{"compound": "a 5-atom Co cluster on Si(111), with one CH3 on each top Si atom", "system": "lowest form found, unreacted with the surface", "method": "r2SCAN+rVV10", "remark": "this method missed its lab check; may include a change of the surface itself; an atom lies within the surface; rests on an intact structure that is metastable against reacting with the surface; the reference is hcp Co, though this method puts fcc lower", "formation energy per metal atom (reference: bulk metal) [eV]": 2.07}